Calculated properties

We ran DFT-r2SCAN on Ca2Pd2Al (space group Immm) and found that its optical absorption per unit volume of a small spherical particle in water between 400 and 700 nm is 35 μm²/μm³ and its optical absorption per unit volume of a small spherical particle in water between 700 and 1350 nm is 6.4 μm²/μm³.